the tetragonal Ta4GaB(110) surface (P4/mcc) (8.5 Å slab) was studied in HSE06 hybrid DFT (remark: doubtful), where its electronic density of states near the Fermi level (within about 0.2 eV) equals 0.618 states/eV per atom.

Within DFT (PBEsol), a (101)-oriented slab of Hf5AlPb2 (≈7 Å thick, Pb → Bi substitution at the outermost Pb sites) is found to have an electronic density of states near the Fermi level (within about 0.2 eV) of 0.958 states/eV per atom.

The (110) surface of MgScNi (P4/mmm) (9.0 Å film) was studied in HSE06 hybrid DFT, where its electronic density of states near the Fermi level (within about 0.2 eV) equals 0.554 states/eV per atom.

the tetragonal Y2PtAg(110) surface (P4/mmm) (5.0 Å slab) was studied in HSE06 hybrid DFT (remark: doubtful), where its electronic density of states near the Fermi level (within about 0.2 eV) equals 0.747 states/eV per atom.

tetragonal PtCu3 (I4/mmm) was studied in r²SCAN+SOC, where its electronic density of states near the Fermi level (within about 0.2 eV) equals 0.337 states/eV per atom and its Fermi velocity averaged over the Fermi surface equals 6.926 10⁵ m/s.

The (001) surface of Zr2Ag4Zn3 (Fmmm) (20.1 Å film) was studied in HSE06 hybrid DFT, where its electronic density of states near the Fermi level (within about 0.2 eV) equals 0.439 states/eV per atom.

Within r²SCAN+D3(BJ), a sheet of Sn2S2SeTe (Pm) (2 layers) is found to have an electronic density of states near the Fermi level (within about 0.2 eV) of 0.084 states/eV per atom.

Within r2SCAN meta-GGA, cubic TiTaMoCo (F-43m) (remark: doubtful) is found to have an electronic density of states near the Fermi level (within about 0.2 eV) of 0.499 states/eV per atom.

Within r²SCAN+D3(BJ)-ATM, the orthorhombic Ag2AsS3(010) surface (Imm2) (11.4 Å slab) is found to have an electronic density of states near the Fermi level (within about 0.2 eV) of 0.338 states/eV per atom.

Within DFT (PBEsol), KCoCl3 (P63/mmc) is found to have an electronic density of states near the Fermi level (within about 0.2 eV) of 0.902 states/eV per atom, a spin polarisation near the Fermi level of -88.88 %, an elastic stiffness constant C11 of 35.63 GPa, an elastic stiffness constant C12 of 15.10 GPa, an elastic stiffness constant C13 of 9.09 GPa and an elastic stiffness constant C33 of 56.08 GPa.

Within DFT-LDA, the orthorhombic Cu2SnTe3(010) surface (Imm2) (6.4 Å slab) is found to have an electronic density of states near the Fermi level (within about 0.2 eV) of 0.166 states/eV per atom.

Within DFT (PBEsol), the tetragonal BaCa4Zn(110) surface (P4/mmm) (5.4 Å slab) (remark: doubtful) is found to have an electronic density of states near the Fermi level (within about 0.2 eV) of 1.241 states/eV per atom.

rhombohedral MgSc2Se (R-3m) was studied in vdW-DF2, where its electronic density of states near the Fermi level (within about 0.2 eV) equals 0.802 states/eV per atom and its Fermi velocity averaged over the Fermi surface equals 2.761 10⁵ m/s.

the monoclinic Ti3TaNb(110) surface (C2/m) (12.8 Å slab) was studied in r²SCAN+D3(BJ)-ATM, where its electronic density of states near the Fermi level (within about 0.2 eV) equals 1.452 states/eV per atom.

the orthorhombic Nb6Mo5Cu(001) surface (Immm) (6.7 Å slab) was studied in r²SCAN+SOC, where its electronic density of states near the Fermi level (within about 0.2 eV) equals 1.060 states/eV per atom.

The (010) surface of La5YSb6 (C2/m) (20.4 Å film) was studied in r²SCAN+SOC, where its electronic density of states near the Fermi level (within about 0.2 eV) equals 0.170 states/eV per atom.

Within DFT-LDA, a two-dimensional crystal of rhombohedral NbS2 (R-3m) (N = 2 layers) is found to have an electronic density of states near the Fermi level (within about 0.2 eV) of 0.636 states/eV per atom.

Within DFT (PBEsol), the tetragonal YAu2(001) surface (I4/mmm) (8.9 Å slab) is found to have an electronic density of states near the Fermi level (within about 0.2 eV) of 0.767 states/eV per atom.

Within r²SCAN+SOC, the orthorhombic Nb8Pd(001) surface (Fmmm) (6.9 Å slab) is found to have an electronic density of states near the Fermi level (within about 0.2 eV) of 1.258 states/eV per atom.

the 2H-Au(11-20) surface (4.3 Å slab) was studied in DFT (PBEsol) (remark: doubtful), where its electronic density of states near the Fermi level (within about 0.2 eV) equals 0.376 states/eV per atom.

Within WC, the (100) surface of BaCuCrAs2 (I-4m2) (6.1 Å film) is found to have an electronic density of states near the Fermi level (within about 0.2 eV) of 0.357 states/eV per atom and a largest local magnetic moment (spin contribution) of 3.529 μB.

tetragonal AgCu9 (P4/m) was studied in r²SCAN+D3(BJ), where its electronic density of states near the Fermi level (within about 0.2 eV) equals 0.279 states/eV per atom.

the tetragonal Ta3W2Ru(101) surface (P4/mmm) (12.1 Å slab) was studied in MS-B86bl, where its electronic density of states near the Fermi level (within about 0.2 eV) equals 0.681 states/eV per atom.

the orthorhombic TaPt2Ni(100) surface (Pmmn) (8.8 Å slab) was studied in HSEsol+SOC, where its electronic density of states near the Fermi level (within about 0.2 eV) equals 0.452 states/eV per atom.